Computed values

crystal & space group & case & theory & remark & mean transverse strain [%] \\
\hline
rhombohedral InGaO$_3$ & R$\bar{3}$, #148 & -2.4% strain applied along the [1$\bar{1}$00] axis & PBE & doubtful & 0.856 \\